{"compound": "4H-germanium", "method": "GFN1-xTB (tight binding)", "polycrystalline shear modulus in the Voigt-Reuss-Hill approximation [GPa]": 31.05, "VRH Young's modulus [GPa]": 81.12, "C11 [GPa]": 113.8, "C12 [GPa]": 53.79, "C13 [GPa]": 42.36, "C33 [GPa]": 123.0, "measured": "Ge (Fd-3m): shear modulus 54.8 GPa, Young's modulus 130 GPa"}